Calculated properties

bilayer of WSSe (S-W-Se from the bottom) on MoSe2 midway between AbA BaB and AbA CbC stacking, anion positions in capital letters, lowest plane first, strained to remove the lattice mismatch; optB86b-vdW (remark: not checked against measurements; sensitive to the choice of valence shells); energy relative to AbA BaB stacking: 21.34 meV per unit cell; interlayer spacing between the facing atomic planes: 3.246 Å
a bilayer of MoSSe (Se-Mo-S from the bottom) on MoSe2 midway between AbA BaB and AbA CbC stacking, sites lettered from the bottom, anions in capitals, strained to a common lattice; optB86b-vdW (remark: not checked against measurements; sensitive to the choice of valence shells); energy relative to AbA BaB stacking: 25.30 meV per unit cell; interlayer spacing between the facing atomic planes: 3.344 Å
bilayer of WSSe (S-W-Se from the bottom) on MoSSe (Se-Mo-S from the bottom) in AbA CbC stacking, anion positions in capital letters, lowest plane first, strained to remove the lattice mismatch; RPA@PBEsol on r2SCAN+rVV10 geometries (remark: not checked against measurements; sensitive to the layer spacing, which this method didn't relax); energy relative to AbA BaB stacking: 10.97 meV per unit cell
monolayer MoSe2 capped with one layer of H-WSTe (inner S, central W, outer Te) in the AbA CbC arrangement, anion positions in capital letters, lowest plane first, strained to remove the lattice mismatch; r2SCAN+rVV10 (remark: not checked against measurements); energy relative to AbA BaB stacking: 11.12 meV per unit cell; interlayer spacing between the facing atomic planes: 3.183 Å; electrostatic potential step (vacuum above minus below): 1414.5 mV; interlayer shear mode of rigid layers: 13.4 cm-1; interlayer breathing mode of rigid layers: 25.4 cm-1; electron transfer from the lower layer to the upper: 1.98 ×10¹² cm⁻²
monolayer MoSe2 capped with one layer of H-MoSTe (inner S, central Mo, outer Te) in the AbA CbC arrangement, anion positions in capital letters, lowest plane first, strained to remove the lattice mismatch; DFT-LDA (remark: not checked against measurements); energy relative to AbA BaB stacking: 13.62 meV per unit cell; interlayer spacing between the facing atomic planes: 2.924 Å; electrostatic potential step (vacuum above minus below): 1278.1 mV; interlayer shear mode of rigid layers: 17.9 cm-1; interlayer breathing mode of rigid layers: 27.5 cm-1
a bilayer of WSSe (Se-W-S from the bottom) on WSSe (S-W-Se from the bottom) in AbA AcA stacking, sites lettered from the bottom, anions in capitals; DFT-LDA (remark: not checked against measurements); energy relative to AbA BaB stacking: 70.29 meV per unit cell; interlayer spacing between the facing atomic planes: 3.775 Å
bilayer of WSSe (S-W-Se from the bottom) on WSe2 in AbA AcA stacking, anion positions in capital letters, lowest plane first, strained to remove the lattice mismatch; HSE06-D3(BJ) on r2SCAN+rVV10 geometries (remark: not checked against measurements; sensitive to the layer spacing, which this method didn't relax); energy relative to AbA BaB stacking: 132.86 meV per unit cell
bilayer of H-WSTe (S-W-Te from the bottom) on WSe2 midway between AbA BaB and AbA CbC stacking, anion positions in capital letters, lowest plane first, strained to remove the lattice mismatch; rev-vdW-DF2 (remark: not checked against measurements; sensitive to the choice of valence shells); energy relative to AbA BaB stacking: 20.68 meV per unit cell; interlayer spacing between the facing atomic planes: 3.200 Å